Computed values

Compound	Symmetry	Theory	Density [g/cm^3]	E_compound − E_competing phases [meV atom⁻¹]	Atomisation energy per atom [eV atom⁻¹]	Density of states at the Fermi energy [per eV per atom]
TaNi2P	Pnma	r²SCAN	11.15	31	5.79	0.34
Ni3CuBe2Si2	P-4m2	r²SCAN	6.50	23	4.74	0.31